Calculations on PbCd4Se5 in Imm2 with PET-MAD-S 1.6 (machine-learned potential) yield a volume per atom of 31 Å³ per atom.
Calculations on Pb₂Ge₂STe₃ in R3m with r²SCAN yield a volume per atom of 30 Å³ per atom.